First-principles data

1. a bilayer of ZrSSe (Se-Zr-S from the bottom) on ZrSe2 sliding from AbC AcB to AbC BaC stacking, sites lettered from the bottom, anions in capitals, strained to a common lattice: HSE06-D3(BJ) on r2SCAN+rVV10 geometries (remark: not checked against measurements) change in the potential step ΔV = V(vacuum above) − V(vacuum below) -120.2 mV, switchable out-of-plane polarization P_2D (half the absolute change in dipole per area) 0.532 pC/m
2. α-cristobalite SiO2(101) with 4.9 single silanols per nm², band of the C-H stretch of CH2 bonded to two C (the lower in wavenumber of 2 such; one mode per cell) at the reacting site after the step Ru(chd)(CO)3 → Ru(chd)(CO)2* + CO (chd = 1,3-cyclohexadiene), 1.6 nm² cell: r2SCAN+rVV10 (remark: such values missed their lab check in r2SCAN+rVV10; the product may have lower forms) harmonic wavenumber 2985 cm⁻¹, fundamental frequency in the Morse oscillator model 2851 cm⁻¹, harmonic vibrational frequency upon H-to-D isotopic substitution 2176 cm⁻¹
3. the reaction cyclo[C(CH)CCCHCH]* → CHC(C)CHCHC* on Al-terminated Ni2Al3(10-11): RPBE//rev-vdW-DF2 (remark: not checked against measurements) reaction energy relative to isolated adsorbed species, without coadsorbate interactions 0.51 eV
4. normal Si–Si bond plus one extra N atom near the interface of SiO2 with Si0.75Ge0.25(001) pseudomorphically strained to Si, 1.6 Å into the Si0.75Ge0.25 from interface 1: HISS (remark: one site in one model; the defect moves or rebonds away from this site; not checked against measurements) energy gain on capture of a free N atom (positive if bound) without change of the charge state +1 8.11 eV, binding energy of N in the p-type limit (E_F at the Si0.75Ge0.25 VBM, free-atom reference, positive if bound) 7.09 eV, N removal energy referenced to the free atom at E_F = (E_c + E_v)/2 of Si0.75Ge0.25 (positive if bound) 6.50 eV
5. a-In–Ga–Zn–O with cation ratio In:Ga:Zn = 1:3:6, O atom (bonded to 4 Zn; 3.30 Å from the defect) at interstitial H (charge -1; as a hydroxyl; nearest metals Zn at 2.6 Å, Zn at 2.6 Å, Zn at 2.6 Å, Ga at 2.7 Å and Zn at 2.7 Å): HSE06 on r2SCAN geometries (remark: such values missed their lab check; a learned potential made the glass; metals trap two of the electrons, and in HSE06 such forms are almost never as stable as charge +1; includes a lasting rearrangement of the glass) ¹⁷O quadrupolar coupling constant C_Q -2.35 MHz
6. clean β-Mo2N(001), ordered monolayer of the thiol C12H26S (R-SH → RS* + ½ H2, R = dodecyl), 5.54 molecules per nm², 1 per cell: optB88-vdW on rev-vdW-DF2 geometries (remark: this kind of calculation missed its lab check; r2SCAN+rVV10's magnetism here may be an artefact; such changes were mostly too negative; noisy by about 0.05 eV) Φ_coated − Φ_uncoated -0.66 eV
7. FeSi2 in P4/mmm, No. 123, randomly placed Si vacancies, 6.2 per 100 lattice sites, or 9% of the Si sites, begun with parallel moments: PBEsol (remark: not fully relaxed) mass density 4.89 g/cc, ΔV/V_0 vs. the defect-free crystal with equal site count (uncertainty ≥ 0.5 percentage points) -1.1 %
8. rutile GeO2 in P42/mnm, Pt on Ge's site, charge +1, spin 1/2, about D2h symmetry, nucleus: Pt with 6 O at 1.91 to 1.95 Å, part of the defect and with the most spin: PBEsol on HSE06 geometries (remark: transition-metal guests' couplings missed their lab check; much of the isotropic part may be the PAW potential's error; the orbital term is left out, and may be large) isotropic hfcc for ¹⁹⁵Pt -461 MHz
9. H-terminated Si(100)-(2×1) (one H per dimer atom), adsorbed product of the step Si-H* + CoCp(CO)2 → Si-Co(CO)2* + CpH, coverage 0.85 per nm²: r2SCAN on r2SCAN+rVV10 geometries (remark: the product may have lower forms) change in the vacuum energy level from the adsorbate-free to the adsorbate-covered surface 0.44 eV
10. a free-standing (100) film of 6 cation layers cut from body-centred tetragonal (P42/mnm) GaN, indexed on a 5.5 × 5.5 × 3.2 Å cell, 2×1 cell, with 4 H2O taken up on each face per 35 Å² cell: one-shot HSE06 on r2SCAN+rVV10 orbitals and geometries (remark: not checked against measurements; sensitive to the arrangement of H; the k-mesh can miss a band edge) average bulk-based EA of the two surfaces 1.81 eV
11. m-HfO2, defect pair of a Ca-for-Hf substitution and a C-for-O substitution (Ca_Hf–C_O), charge -1, spin 1/2, on the O site with 3 Hf at a mean 2.08 Å, about C1 symmetry, nucleus: O with 3 Hf at 2.04 to 2.14 Å, 2.72 Å from the atom with the most spin: r2SCAN on HSE06 geometries (remark: the sign means little, as η is near 1) ¹⁷O quadrupolar coupling constant C_Q -0.59 MHz
12. NbAl3 in I4/mmm, No. 139, dissolved Au, rich limits set by the pure elements or spontaneous vacancies, ignoring other compounds: r2SCAN (remark: this method missed its lab check) Q (V_Al mechanism, equilibrium, Nb-rich, from the most stable site) 3.59 eV, equilibrium E_a for Al-vacancy-assisted diffusion from the ground-state site, Al-rich 4.34 eV